First-principles data

- β-Si3N4(0001) precovered with 6.0 F/nm² and 6.0 NH/nm², with 2.0 N/nm² each then replaced by 3 F, reaction N(surface) + 3 HF(g) → 3 F(surface) + NH3(g), periodic surface cell, 1.50 nm² in area: RPBE//r2SCAN+rVV10 (remark: not checked against measurements; a rebuilt layer, which a real surface needn't reach) mean energy of reaction for building up this coverage from zero -2.10 eV, mean energy change of the reaction on going from 1.3 nm⁻² to this coverage -3.08 eV
- monoclinic HfO2(-111) bearing 2.3 terminal and 2.3 bridging OH groups per nm², after uptake of 6.1 HCl per nm², reaction HCl(g) → HCl(surface, split or whole), periodic surface cell, 1.31 nm² in area: RPA@PBEsol//r2SCAN+rVV10 (remark: not checked against measurements) mean energy of reaction for building up this coverage from zero -1.15 eV
- bare Ru(0001) following nitrogen adsorption, 15.9 × 10¹⁴ cm⁻² N added, reaction N(g) → N(surface), periodic surface cell, 0.76 nm² in area: r2SCAN+rVV10 (remark: this method missed its lab check; a rebuilt layer, which a real surface needn't reach) mean energy of reaction for building up this coverage from zero -4.97 eV
- initially bare TiN(100), after adsorbing 2.8 Cl per nm², reaction HCl(g) → Cl(surface) + 1/2 H2(g), 0.71 nm² cell: r2SCAN+rVV10 (remark: not checked against measurements) mean energy of reaction for building up this coverage from zero -1.77 eV
- Si(110), with one H on each top Si atom, after replacing 9.6 H per nm² by F, reaction H(surface) + 1/2 F2(g) → F(surface) + 1/2 H2(g), 1.25 nm² cell: r2SCAN+rVV10 (remark: this method missed its lab check on metals) mean energy of reaction for building up this coverage from zero -3.77 eV
- hydroxylated monoclinic ZrO2(-111) surface bearing 4.5 bridging OH/nm², after 1.5 OH/nm² were substituted by Cl, reaction OH(surface) + HCl(g) → Cl(surface) + H2O(g), periodic surface cell, 1.33 nm² in area: rev-vdW-DF2//r2SCAN+rVV10 (remark: not checked against measurements) mean energy of reaction for building up this coverage from zero -0.56 eV, mean energy change of the reaction on going from 0.8 nm⁻² to this coverage -0.54 eV
- GaN(0001) with 1.9 × 10¹⁴ HF/cm² adsorbed on an initial termination of 75% Ga–OH and 25% Ga–H2O, reaction HF(g) → HF(surface, split or whole), periodic surface cell, 1.05 nm² in area: rev-vdW-DF2//r2SCAN+rVV10 (remark: not checked against measurements; the polar slab has an unscreened field; the starting surface has a lower form) mean energy of reaction for building up this coverage from zero -1.07 eV, mean energy change of the reaction on going from 1.0 nm⁻² to this coverage -0.97 eV
- fluorinated wurtzite ZnO(0001), with 5.6 bridging F per nm², after adsorbing 7.4 HF per nm², reaction HF(g) → HF(surface, split or whole), 1.08 nm² cell: HSE06//r2SCAN+rVV10 (remark: not checked against measurements; a rebuilt layer, which a real surface needn't reach; the polar slab has an unscreened field) mean energy of reaction for building up this coverage from zero -1.14 eV, mean energy change of the reaction on going from 5.6 nm⁻² to this coverage -0.48 eV
- α-cristobalite SiO2(101) with 4.9 single silanols per nm², after replacing 4.9 OH per nm² by Cl, reaction OH(surface) + 1/2 Cl2(g) → Cl(surface) + 1/2 O2(g) + 1/2 H2(g), periodic surface cell, 1.63 nm² in area: r2SCAN+rVV10 (remark: not checked against measurements) mean energy of reaction for building up this coverage from zero 1.72 eV
- OH-terminated amorphous Al2O3 (restructured, HCl uptake of 1.8 molecules nm⁻²), reaction HCl(g) → HCl(surface, split or whole), periodic surface cell, 1.11 nm² in area: r2SCAN+rVV10 (remark: not checked against measurements; a rebuilt layer, which a real surface needn't reach; one patch of a glass that a learned potential made) mean energy of reaction for building up this coverage from zero -1.40 eV, mean energy change of the reaction on going from 0.9 nm⁻² to this coverage -1.54 eV
- hydroxylated bixbyite In2O3(111), with 3.4 bridging OH per nm², after replacing 3.4 OH per nm² by Cl, reaction OH(surface) + 1/2 Cl2(g) → Cl(surface) + 1/2 O2(g) + 1/2 H2(g), 1.78 nm² cell: rev-vdW-DF2//r2SCAN+rVV10 (remark: not checked against measurements) mean energy of reaction for building up this coverage from zero 0.90 eV
- initially bare Ir(111), after adsorbing 7.9 Br per nm², reaction Br(g) → Br(surface), 0.76 nm² cell: rev-vdW-DF2//r2SCAN+rVV10 (remark: r2SCAN+rVV10 missed its lab check) mean energy of reaction for building up this coverage from zero -2.73 eV
- initially bare Cu(110), after adsorbing 8.4 F per nm², reaction 1/2 F2(g) → F(surface), 0.72 nm² cell: RPBE//r2SCAN+rVV10 (remark: r2SCAN+rVV10 missed its lab check) mean energy of reaction for building up this coverage from zero -2.60 eV, mean energy change of the reaction on going from 5.6 nm⁻² to this coverage -2.15 eV
- F-decorated MoS2 single layer, 5.7 F adatoms per nm², reaction 1/2 F2(g) → F(surface), periodic surface cell, 1.40 nm² in area: r2SCAN+rVV10 (remark: not checked against measurements; a rebuilt layer, which a real surface needn't reach; its electronic state is in doubt) mean energy of reaction for building up this coverage from zero -1.90 eV, mean energy change of the reaction on going from 2.9 nm⁻² to this coverage -2.45 eV
- H-terminated Ge(111) surface, one H atop each top Ge atom, after I substitution of 0.8 H nm⁻², reaction H(surface) + HI(g) → I(surface) + H2(g), periodic surface cell, 1.25 nm² in area: HSE06//r2SCAN+rVV10 (remark: r2SCAN+rVV10 missed its lab check on metals) mean energy of reaction for building up this coverage from zero -0.82 eV
- initially bare Ni(111), after adsorbing 6.4 H per nm², reaction 1/2 H2(g) → H(surface), 0.62 nm² cell: rev-vdW-DF2//r2SCAN+rVV10 (remark: r2SCAN+rVV10 missed its lab check; its electronic state is in doubt) mean energy of reaction for building up this coverage from zero -0.54 eV, mean energy change of the reaction on going from 4.8 nm⁻² to this coverage -0.56 eV